At the SCAN+rVV10 level, the Ni2Fe3Mn2 (100) surface (C2/m) (film thickness 9.9 Å) (remark: not the ground state; doubtful) shows a work function Φ of 4.55 eV. At the DFT-r2SCAN level, TaMn4Rh (F-43m) shows a lattice parameter a of 6.635 Å. According to DFT-PBEsol, AlIr2W (P4/mmm) has a bulk elastic modulus of 299 GPa. At the DFT (LDA) level, the (100) surface of BaZrN2 (P4/nmm) (6.2 Å film) (remark: doubtful: it includes the strain energy of another functional's geometry) shows a surface formation energy of 1.29 J m-2. According to DFT-HSE06, the ZnCuMg4 (100) surface (I422) (film thickness 16.4 Å) (remark: doubtful) has a D(E) averaged from about 0.2 eV below to about 0.2 eV above EF of 0.369 states/eV per atom. At the DFT-r2SCAN level, MnBaN3 (Cmcm) shows a lowest Γ-point phonon frequency excluding acoustic modes (imaginary reported as negative) of -58.89 cm-1. At the DFT-HSE06 level, the neutral Cu vacancy in CuIrSc2 (P4/mmm) (32-atom simulation cell) shows a D(E) averaged from about 0.4 eV below to about 0.4 eV above EF of 0.463 states/eV per atom. According to DFT-HSE06, a (11-20)-cut slab of SnTa4C2P (thickness t ≈ 8 Å (ordered-cell indices), Al substitution at the outermost Sn sites) has a work function Φ of 4.09 eV. According to DFT-HSE06, a Zn-for-Cu substitution in CuMgSb (Pnma) (1 of 8 replaced) has a D(E) averaged from about 0.4 eV below to about 0.4 eV above EF of 0.137 states/eV per atom. According to r2SCAN+D3(BJ)-ATM, the neutral P vacancy in AuSrP (I-4m2) (30-atom supercell, referenced to the pure elements) (remark: doubtful: it includes the strain energy of another functional's geometry) has an energy of formation of 1.79 eV. At the DFT (LDA) level, PtRh5Cr6 (Immm) shows a D(E) averaged from about 0.4 eV below to about 0.4 eV above EF of 1.124 states/eV per atom. At the DFT-r2SCAN level, a sheet of HfSeTe shows an ionization potential (IP) of 5.01 eV.